With r2SCAN, we obtain for the neutral C_N defect in NbMo3C2N2 in P-6m2, #187 (32-atom simulation cell, with respect to the elemental phases) an E_f of 1.49 eV. Calculations on the neutral V_Li defect in LiTl2TiCl6 in R-3, #148 (40-atom simulation cell, with respect to the elemental phases) with PBEsol yield an E_f of 1.60 eV. Calculations on the neutral Ca_i defect in CaTeO4 in I41/a, #88 (24-atom simulation cell, with respect to the elemental phases) with LAK (remark: doubtful: it includes the strain energy of another functional's geometry) yield an E_f of -1.57 eV. With r2SCAN, we obtain for the neutral V_N defect (next to 3 Al and 1 In) in InAl4N5 in Imm2, #44 (50-atom simulation cell, with respect to the elemental phases) an E_f of 4.84 eV.